Simulation summary

Formula  Case  Method  Result
the product complex of the gas-phase ligand exchange NbBr5 + Al(CH3)3 → Nb(CH3)Br4 + Al(CH3)2Br  singlet  ωB97X-D3(BJ)  entropy relative to the separated reactants at 298 K and 1 bar -168.3 J/(mol K); length of the additional Br-Al bond between the two reactants 2.46 Å; MBO(Br–Al) for the additional bond between reactants 1 and 2 0.53; Hirshfeld group charge Q of the atoms originating from the first reactant 0.07 e
reactant-side complex on the gas-phase abstraction pathway from WF₆ + H to WF₅ + HF  spin multiplicity 2  ωB97X-D3(BJ)  entropy relative to the separated reactants at 298 K and 1 bar -38.6 J/(mol K); Hirshfeld group charge Q of the atoms originating from the first reactant -0.01 e; net spin population on the first reactant fragment 0.01
ligand-transfer intermediate in the gas-phase reaction Al(C₂H₅)₃ + AlH₃ → AlH(C₂H₅)₂ + AlH₂(C₂H₅)  singlet, both breaking and forming bonds present  ωB97X-D3(BJ)  entropy relative to the separated reactants at 298 K and 1 bar -164.2 J/(mol K); length of the additional Al–Al bond between the two reactants 2.57 Å; Al–Al Mayer bond order (additional bond between the reactants) 0.28; Hirshfeld group charge Q of the atoms originating from the first reactant 0.08 e
reactant complex of the gas-phase reaction Al(CH3CH(CH3)O)(CH3)2 + SiF(OH)(OSiH3)2 → Al(OSiF(OSiH3)2)(CH3)2 + CH3CH(CH3)OH  singlet; second reactant: a molecular model of a silanol beside a fluoride; surface modeled: silica  ωB97X-D3(BJ)  entropy relative to the separated reactants at 298 K and 1 bar -247.0 J/(mol K); length of the additional Al-O bond between the two reactants 2.01 Å; MBO(Al–O) for the additional bond between reactants 1 and 2 0.40; Hirshfeld group charge Q of the atoms originating from the first reactant -0.08 e
reactant complex of the gas-phase reaction Al(CH3CH(CH3)O)(CH3)2 + SiH3OH → Al(OSiH3)(CH3)2 + CH3CH(CH3)OH  singlet; second reactant: a molecular model of a lone silanol, in its smallest model; surface modeled: silica  ωB97X-D3(BJ)  entropy relative to the separated reactants at 298 K and 1 bar -179.2 J/(mol K); Hirshfeld group charge Q of the atoms originating from the first reactant -0.22 e
reactant complex of the gas-phase protolysis Ir(MeCp)(cod) + HCOOH → Ir(HCOO)(cod) + MeCpH  singlet; MeCpH: 1-methylcyclopentadiene, cod: 1,5-cyclooctadiene  ωB97X-D3(BJ)  entropy relative to the separated reactants at 298 K and 1 bar -162.5 J/(mol K); Hirshfeld group charge Q of the atoms originating from the first reactant 0.05 e
reactant complex for C₆H₅NH₂ + cyclo[OSiH₂OSiH₂OSiH₂OSiH₂] → C₆H₅NHSiH₂OSiH₂OSiH₂OSiH₂OH in the gas phase  singlet; second reactant: a molecular model of a siloxane ring of four Si; surface modeled: silica  ωB97X-D3(BJ)  entropy relative to the separated reactants at 298 K and 1 bar -182.7 J/(mol K); Hirshfeld group charge Q of the atoms originating from the first reactant 0.13 e
the reactant complex of the gas-phase protolysis Si(CH3)3(N(CH3)2) + HCl → SiCl(CH3)3 + HN(CH3)2  singlet  ωB97X-D3(BJ)  entropy relative to the separated reactants at 298 K and 1 bar -146.8 J/(mol K); Hirshfeld group charge Q of the atoms originating from the first reactant 0.43 e
product complex in the WO(SiH₃)F₃ + SiH₃F silylation channel of the gas-phase WOF₄ + Si₂H₆ reaction  singlet state  ωB97X-D3(BJ)  entropy relative to the separated reactants at 298 K and 1 bar -130.5 J/(mol K); Hirshfeld group charge Q of the atoms originating from the first reactant -0.20 e
post-reaction complex of the gas-phase protolysis IrF₆ + HI → IrF₅I + HF  spin quartet  ωB97X-D3(BJ)  entropy relative to the separated reactants at 298 K and 1 bar -104.5 J/(mol K); length of the additional F-I bond between the two reactants 2.65 Å; MBO(F–I) for the additional bond between reactants 1 and 2 0.17; length of the additional F-H bond between the two reactants 1.50 Å; MBO(F–H) for the additional bond between reactants 1 and 2 0.14; Hirshfeld group charge Q of the atoms originating from the first reactant -0.50 e
pre-reaction complex of the gas-phase reaction Si(CH₃)₃(OCH₃) + SiF(OH)(OSiH₃)₂ → Si(CH₃)₃(OSiF(OSiH₃)₂) + CH₃OH  singlet; second reactant: a molecular model of a silanol beside a fluoride; surface modeled: silica  ωB97X-D3(BJ)  entropy relative to the separated reactants at 298 K and 1 bar -186.5 J/(mol K); Hirshfeld group charge Q of the atoms originating from the first reactant 0.12 e
intermediate of the gas-phase ligand exchange Ir(acac)(CO)2 + SiH(CH3)3 → IrH(CO)2 + Si(CH3)3(OC(CH3)(CHC(CH3)(O)))  singlet, whose only reacting bonds are the old Ir-O and the new Ir-H; acac: acetylacetonate  ωB97X-D3(BJ)  entropy relative to the separated reactants at 298 K and 1 bar -164.1 J/(mol K); length of the additional Ir-Si bond between the two reactants 2.37 Å; MBO(Ir–Si) for the additional bond between reactants 1 and 2 0.86; Hirshfeld group charge Q of the atoms originating from the first reactant 0.09 e